First-principles data

crystal & space group & case & theory & result & measured \\
\hline
FeHNa$_2$O$_5$Pt & #12 & - & r2SCAN+U & density 5.82 g/cm³; energy above competing phases 25 meV/atom & - \\
O1-NiO$_2$ & - & - & r2SCAN+U & density 4.89 g/cm³; energy above competing phases 145 meV/atom & - \\
Ba$_2$BrInO$_3$ & #129 & - & r2SCAN+rVV10 & density 6.18 g/cm³; energy above competing phases -29 meV/atom; cohesive energy 5.00 eV/atom & - \\
LuFe$_6$Ge$_6$ (lutetium iron germanide) & #191 & - & DFT (PBE) & density 8.67 g/cm³; energy above competing phases -36 meV/atom; cohesive energy 4.58 eV/atom; states at Fermi level 0.81 per eV per atom & - \\
Pd$_2$Au$_2$Sn$_5$Bi$_3$ intermetallic & #1 & no spin & r2SCAN meta-GGA & density 10.08 g/cm³; cohesive energy 3.29 eV/atom; states at Fermi level 0.50 per eV per atom & - \\
CsO$_6$RuTe & #74 & - & r2SCAN+rVV10 & density 5.83 g/cm³; energy above competing phases -22 meV/atom; cohesive energy 4.39 eV/atom & - \\
Nb$_2$SiTe$_4$ & #55 & - & DFT (PBE) & density 5.46 g/cm³; energy above competing phases -31 meV/atom; cohesive energy 4.53 eV/atom & - \\
K$_2$Pt$_2$In intermetallic & #127 & - & r2SCAN meta-GGA & density 7.57 g/cm³; energy above competing phases 94 meV/atom; cohesive energy 3.34 eV/atom; states at Fermi level 0.57 per eV per atom & - \\
CoReF$_6$ (cobalt rhenium fluoride) & #148 & - & r2SCAN+U & density 5.75 g/cm³ & - \\
LiMnAuAl intermetallic & #216 & - & r2SCAN meta-GGA & density 7.94 g/cm³; cohesive energy 3.40 eV/atom; states at Fermi level 0.158 per eV per atom & - \\
I$_6$NiTe & #146 & - & r2SCAN+rVV10 & density 5.33 g/cm³; energy above competing phases 8 meV/atom; cohesive energy 2.22 eV/atom & - \\
BaNi$_3$O$_6$ (barium nickel oxide) & #162 & - & r2SCAN+rVV10 & density 5.36 g/cm³; energy above competing phases 47 meV/atom; cohesive energy 4.94 eV/atom & - \\
La8Sb3I8 & P-3m1 & - & r2SCAN meta-GGA & density 5.16 g/cm³; energy above competing phases 57 meV/atom; cohesive energy 4.11 eV/atom; states at Fermi level 0.46 per eV per atom & - \\
CaAl2Si2-type BaMg2As2 & P-3m1 & - & r2SCAN meta-GGA & density 4.13 g/cm³; energy above competing phases -123 meV/atom; cohesive energy 3.39 eV/atom & - \\
BaCdH$_4$ (barium cadmium hydride) & #9 & - & r2SCAN meta-GGA & density 4.65 g/cm³; cohesive energy 2.38 eV/atom & - \\
Ga2Si9O20 & I-4 & - & r2SCAN meta-GGA & density 2.48 g/cm³; energy above competing phases 82 meV/atom; cohesive energy 6.15 eV/atom & - \\
ZnCo2S4 & Fd-3m & - & DFT (PBE) & density 4.63 g/cm³; energy above competing phases 14 meV/atom; cohesive energy 3.87 eV/atom & - \\
BiSbTe$_3$ & #160 & - & r2SCAN+D4 & density 6.91 g/cm³; energy above competing phases 2 meV/atom & - \\
4H-BaCrO$_3$ & - & - & r2SCAN meta-GGA & density 6.16 g/cm³; energy above competing phases 41 meV/atom; cohesive energy 5.45 eV/atom & - \\
FeZn$_{11}$Ga$_2$ intermetallic & #12 & - & DFT (PBE) & density 7.20 g/cm³; energy above competing phases 54 meV/atom; cohesive energy 1.60 eV/atom; states at Fermi level 0.27 per eV per atom & - \\
Rb2FeAuF6 & I4/m & - & r2SCAN+U & density 5.04 g/cm³; energy above competing phases 122 meV/atom & - \\
TmMg3 & Pm-3m & - & DFT (PBE) & density 4.04 g/cm³; energy above competing phases 11 meV/atom; states at Fermi level 0.83 per eV per atom & - \\
OsSeSi & #31 & no spin & r2SCAN meta-GGA & density 9.86 g/cm³; cohesive energy 5.37 eV/atom & - \\
CdFr$_2$PbPo$_4$ & #5 & - & r2SCAN+rVV10 & density 7.40 g/cm³ & - \\
NiCo$_2$O$_6$ (nickel cobalt oxide) & #162 & - & r2SCAN meta-GGA & density 4.92 g/cm³; energy above competing phases 76 meV/atom; cohesive energy 4.43 eV/atom & - \\
Li$_2$HfV$_2$O$_5$ (lithium hafnium vanadium oxide) & #2 & - & r2SCAN meta-GGA & density 6.44 g/cm³; energy above competing phases 43 meV/atom; cohesive energy 6.01 eV/atom & - \\
TiOCl2 & Imm2 & - & r2SCAN+rVV10 & density 2.90 g/cm³; energy above competing phases 84 meV/atom; cohesive energy 4.96 eV/atom & TiOCl2 (cubic): density = 2.44 g/cm³ (X-ray diffraction) \\
ScIrGe & Pnma & - & r2SCAN meta-GGA & density 10.30 g/cm³; energy above competing phases -71 meV/atom; cohesive energy 6.05 eV/atom; states at Fermi level 0.24 per eV per atom & - \\
CaTa$_2$O$_6$ (calcium tantalum oxide) & #26 & - & DFT (PBE) & density 6.92 g/cm³; energy above competing phases 21 meV/atom; cohesive energy 7.10 eV/atom & - \\
Ca$_2$LaVO$_6$ (calcium lanthanum vanadium oxide) & #36 & - & r2SCAN meta-GGA & density 4.14 g/cm³; energy above competing phases -21 meV/atom; cohesive energy 6.26 eV/atom & - \\
InTaI$_6$ (indium tantalum iodide) & #163 & - & r2SCAN+rVV10 & density 5.59 g/cm³; energy above competing phases 93 meV/atom; cohesive energy 2.95 eV/atom; states at Fermi level 0.11 per eV per atom & - \\
B$_2$Li$_8$O$_7$ & #15 & - & r2SCAN meta-GGA & density 2.19 g/cm³; energy above competing phases 32 meV/atom; cohesive energy 4.95 eV/atom & - \\